Computed values

We ran r²SCAN on IrAl2 (space group I4/mmm) and found that its formation energy from the elements is -0.76 eV per atom. We ran r²SCAN on BaPtO3 (barium platinate) (space group #12) and found that its average surface energy of the equilibrium crystal shape is 0.65 J m⁻², its area fraction of the dominant facet family in the Wulff shape is 51 %, its degree of flatness of the equilibrium particle shape is 1.07, its elongation of the equilibrium crystal shape is 3.35, its Wadell sphericity of the Wulff polyhedron is 0.78 and its ΔEf (5 nm particle) is -1.618 eV per atom. When Al2Si2B2O5N2(PO4)(OH) (space group P1) is calculated with r²SCAN, the bulk modulus K is 45 GPa. When AlBe5HgCuTe8 (space group #111) is calculated with r²SCAN, the total magnetic moment per atom is 0.00 μ_B/atom.